- Ag1 Au2 Zr6 in Fmmm, orthorhombic, (0 1 0) surface plane: r2SCAN surface energy γ 1.8 J m⁻²
- Co17 Ir3 Th4 in P-62m, hexagonal, (21-30) surface plane: r2SCAN surface energy γ 2.0 J m⁻²
- B9 Cr2 P13 in P3m1, trigonal, (0001) surface plane: r2SCAN surface energy γ 1.6 J m⁻²
- AuMoN2 in P63/mmc, (10-12) surface: PBEsol surface energy γ 1.9 J m⁻²
- Ag12 Ge6 O1 S12 in P1, triclinic, (1 0 0) surface plane: r2SCAN surface energy γ 0.3 J m⁻²
- Pt3 Te8 in R-3, rhombohedral, (10-10) surface plane: RPBE surface energy γ 0.1 J m⁻²
- Al2 O6 Sr1 Th1 in P4/mmm, tetragonal, (2 1 0) surface plane: r2SCAN surface energy γ 1.7 J m⁻²
- Al2 Ge2 Sr1 Te3 Y2 in Cm, monoclinic, (0 1 0) surface plane: r2SCAN+rVV10 (remark: perhaps lowered by a distortion) surface energy γ 0.7 J m⁻²